Q: What does PET-OMAD-S+D3(BJ) (machine-learned potential) give for C31H16Br2N9 (space group P-1) (remark: without LO-TO splitting)?
A: The ω_max(Γ) is 3150 cm⁻¹.

Task: estimate the DFT (LDA) result for rhombohedral COSe (space group R3m) (+4.5% biaxial strain in the (10-10) plane) (remark: without LO-TO splitting).
Answer: ω_max(Γ) 1987 cm⁻¹